{"formula": "Ti₃Ta₃C₄N₂", "sg": "P4mm", "xc": "DFT-PBEsol", "elastic constant C33 [GPa]": 696.3, "elastic constant C44 [GPa]": 170.3, "Poisson's ratio (Hill average)": 0.228, "longitudinal speed of sound in a polycrystal [km/s]": 7.608, "transverse speed of sound in a polycrystal [km/s]": 4.517, "elastic Debye temperature [K]": 684.7}
{"formula": "CaAuAl", "sg": "P-62m", "xc": "DFT-PBEsol", "elastic constant C33 [GPa]": 126.3, "elastic constant C44 [GPa]": 41.25, "Poisson's ratio (Hill average)": 0.294, "longitudinal speed of sound in a polycrystal [km/s]": 4.131, "transverse speed of sound in a polycrystal [km/s]": 2.231, "elastic Debye temperature [K]": 269.5}
{"formula": "GeSi₈C", "sg": "R3m", "xc": "DFT-HSE06", "elastic constant C33 [GPa]": 242.8, "elastic constant C44 [GPa]": 64.87, "Poisson's ratio (Hill average)": 0.231, "Vickers hardness (empirical estimate) [GPa]": 10.22, "longitudinal speed of sound in a polycrystal [km/s]": 8.319, "transverse speed of sound in a polycrystal [km/s]": 4.919}
{"formula": "ordered PbS₀.₄Se₀.₆", "sg": "I4/mmm", "xc": "DFT-PBEsol", "elastic constant C33 [GPa]": 142.0, "elastic constant C44 [GPa]": 18.03, "Poisson's ratio (Hill average)": 0.266, "longitudinal speed of sound in a polycrystal [km/s]": 3.463, "transverse speed of sound in a polycrystal [km/s]": 1.956, "elastic Debye temperature [K]": 214.9}
{"formula": "Sc₄MoAl₃ intermetallic", "sg": "I4/mmm", "xc": "DFT-PBEsol", "elastic constant C33 [GPa]": 132.6, "elastic constant C44 [GPa]": 79.71, "Poisson's ratio (Hill average)": 0.259, "longitudinal speed of sound in a polycrystal [km/s]": 6.433, "transverse speed of sound in a polycrystal [km/s]": 3.668, "elastic Debye temperature [K]": 458.2}
{"formula": "HfPdNiAl intermetallic", "sg": "P6₃mc", "xc": "DFT-PBEsol", "elastic constant C33 [GPa]": 266.3, "elastic constant C44 [GPa]": 56.50, "Poisson's ratio (Hill average)": 0.334, "longitudinal speed of sound in a polycrystal [km/s]": 5.006, "transverse speed of sound in a polycrystal [km/s]": 2.500, "elastic Debye temperature [K]": 336.1}
{"formula": "Hf₃MoC₂Si₂", "sg": "P3m1", "xc": "DFT-PBEsol", "elastic constant C33 [GPa]": 332.6, "elastic constant C44 [GPa]": 166.9, "Poisson's ratio (Hill average)": 0.238, "longitudinal speed of sound in a polycrystal [km/s]": 5.848, "transverse speed of sound in a polycrystal [km/s]": 3.429, "elastic Debye temperature [K]": 465.2}
{"formula": "ZrTi₂N₃ (zirconium titanium nitride)", "sg": "R32", "xc": "DFT-PBEsol", "elastic constant C33 [GPa]": 607.9, "elastic constant C44 [GPa]": 102.8, "Poisson's ratio (Hill average)": 0.268, "longitudinal speed of sound in a polycrystal [km/s]": 8.792, "transverse speed of sound in a polycrystal [km/s]": 4.950, "elastic Debye temperature [K]": 757.2}